{"compound": "Cr4CuFeS4Se4", "space_group": "F-43m", "method": "r2SCAN shifted to the HSE06 gap", "optical absorption coefficient for vertical transitions at a wavelength of 589 nm [per μm]": 71, "ideal solar cell efficiency for a 0.5 μm thick absorber with direct absorption only [%]": 15.6}
{"compound": "AuGaTi", "space_group": "F-43m", "method": "r2SCAN shifted to the HSE06 gap", "optical absorption coefficient for vertical transitions at a wavelength of 589 nm [per μm]": 92, "ideal solar cell efficiency for a 0.5 μm thick absorber with direct absorption only [%]": 20.7}
{"compound": "P2Pd", "space_group": "Pa-3", "method": "r2SCAN shifted to the HSE06 gap", "optical absorption coefficient for vertical transitions at a wavelength of 589 nm [per μm]": 61, "ideal solar cell efficiency for a 0.5 μm thick absorber with direct absorption only [%]": 5.1}
{"compound": "NiO6RhSr2", "space_group": "Fm-3m", "method": "r2SCAN+U shifted to the HSE06 gap", "optical absorption coefficient for vertical transitions at a wavelength of 589 nm [per μm]": 39, "ideal solar cell efficiency for a 0.5 μm thick absorber with direct absorption only [%]": 28.6}
{"compound": "BrNSi2Sr6", "space_group": "Fm-3m", "method": "r2SCAN+rVV10 shifted to the HSE06 gap", "optical absorption coefficient for vertical transitions at a wavelength of 589 nm [per μm]": 40, "ideal solar cell efficiency for a 0.5 μm thick absorber with direct absorption only [%]": 13.4}
{"compound": "Cl9In7", "space_group": "Pa-3", "method": "r2SCAN+rVV10 shifted to the HSE06 gap", "optical absorption coefficient for vertical transitions at a wavelength of 589 nm [per μm]": 0.00, "ideal solar cell efficiency for a 0.5 μm thick absorber with direct absorption only [%]": 3.7}
{"compound": "H6InLiRb2", "space_group": "Fm-3m", "method": "r2SCAN shifted to the HSE06 gap", "optical absorption coefficient for vertical transitions at a wavelength of 589 nm [per μm]": 0.00, "ideal solar cell efficiency for a 0.5 μm thick absorber with direct absorption only [%]": 0.2}
{"compound": "spinel MgSc2Se4", "method": "r2SCAN shifted to the HSE06 gap", "optical absorption coefficient for vertical transitions at a wavelength of 589 nm [per μm]": 0.047, "ideal solar cell efficiency for a 0.5 μm thick absorber with direct absorption only [%]": 12.1}
{"compound": "ordered Mg0.25Hg0.75S", "space_group": "P-43m", "method": "r2SCAN+rVV10 shifted to the HSE06 gap", "optical absorption coefficient for vertical transitions at a wavelength of 589 nm [per μm]": 7.3, "ideal solar cell efficiency for a 0.5 μm thick absorber with direct absorption only [%]": 32.6}
{"compound": "AgAmBr6Cs2", "space_group": "Fm-3m", "method": "r2SCAN+rVV10 shifted to the HSE06 gap", "optical absorption coefficient for vertical transitions at a wavelength of 589 nm [per μm]": 0.57, "ideal solar cell efficiency for a 0.5 μm thick absorber with direct absorption only [%]": 18.1}
{"compound": "Ba2H6NaTc", "space_group": "Fm-3m", "method": "r2SCAN shifted to the HSE06 gap", "optical absorption coefficient for vertical transitions at a wavelength of 589 nm [per μm]": 0.00, "ideal solar cell efficiency for a 0.5 μm thick absorber with direct absorption only [%]": 9.0}
{"compound": "In4GeS4", "space_group": "Pa-3", "method": "r2SCAN shifted to the HSE06 gap", "optical absorption coefficient for vertical transitions at a wavelength of 589 nm [per μm]": 2.3, "ideal solar cell efficiency for a 0.5 μm thick absorber with direct absorption only [%]": 21.4}